First-principles data

Calculations on Cs₂PdPt₂Se₄ (cesium palladium platinum selenide) (Fmmm) with DFT (r2SCAN) yield a formation energy per atom of -0.86 eV/atom.